Computed values

[DFT (r2SCAN)] Ni2ZrSb [P63/mmc]: compression modulus = 159 GPa
[DFT (r2SCAN)] GdMgBO4 [Pnma]: shear modulus of elasticity = 82 GPa, Young's modulus = 213 GPa
[DFT (r2SCAN)] Na4Al3Ge3O14N [P-4]: formation energy per atom = -2.2 eV atom⁻¹
[DFT (r2SCAN)] Ni2Mg3CaH8 [P21]: volume per atom = 10 Å^3/atom
[DFT (r2SCAN)] Bi2Ti5Hf [P4/mmm]: magnetic moment per atom = 0.0 μB per atom
[DFT (r2SCAN)] IrSi2 [Pbca]: ρ = 9.17 g/cm3, energy above the lowest-energy combination of other phases = 69 meV atom⁻¹, atomisation energy per atom = 6.01 eV atom⁻¹, density of states at the Fermi level = 0.10 per eV per atom
[DFT (r2SCAN)] Al2Nb3C2 [I4/mmm]: ρ = 6.15 g/cm3, energy above the lowest-energy combination of other phases = 212 meV atom⁻¹, atomisation energy per atom = 6.36 eV atom⁻¹, density of states at the Fermi level = 0.48 per eV per atom
[r2SCAN+rVV10] Cs2Cu3InTe4 [Ibam]: magnetic moment per atom = 0.0 μB per atom